DFT results

Formula, Space group, Case, Theory, Remark, Total magnetic moment per atom [μB/atom]
CuIn2S4, P63mc, -, r2SCAN+rVV10, -, 0.1
Y2MnNi4P3, "P-4m2, #115", -, DFT-LDA, -, 0.3
ZrTiMn2Cu8Ga4, "I4/mmm, #139", -, r²SCAN, -, 0.5
Bi3RuAl2O9, "P-3m1, #164", -, GGA-PBEsol, -, 0.1
Y2CoAgO6, "R-3, #148", -, GGA-PBEsol, -, 0.2
K2IrCl2Br4, "I4/mmm, #139", -, r²SCAN, -, 0.1
Co2Pd2Ni3, Imm2, -, HSE, -, 1.1
plutonium hexaboride, "P4/mmm, #123", -, HISS, -, 0.0
Sc5Co4Sb, "P4/mmm, #123", -, r²SCAN, -, 0.2
MnFePtNi, Pmmm, -, TPSS, -, 0.0
Co2Cu3In5, "P3m1, #156", -, AM05, -, 0.1
Cr5Ir, P4/mmm, -1.5% biaxial strain in the (001) plane, GGA-PBEsol, doubtful, 0.1